Calculated properties

According to hybrid DFT (HSE06), AgCuZnSnTe4 in C2 has a calculated bandgap energy of 0.45 eV.
At the DFT (r2SCAN) level, TiAgBr6 in P-1 shows an E_f of -1.02 eV/atom.
According to hybrid DFT (HSE06), Ba3ZnSe4 in R-3c (uniaxially strained by +1.6% along [0001], zero transverse strain) has a calculated bandgap energy of 2.71 eV.
At the hybrid DFT (HSE06) level, Rb3NbO4 in I-42m ((100) in-plane biaxial strain of +3%) shows a unit cell dimension c of 11.46 angstrom, a calculated density of 3.407 g/cc, an average nearest-neighbor distance of 2.218 angstrom, a distance from rubidium to the closest atom in its first coordination shell of 2.793 angstrom, a longest center-to-vertex distance in the Rb coordination polyhedron of 2.898 angstrom and an out-of-plane strain ε_⊥ for the (100) orientation of -3.560 %.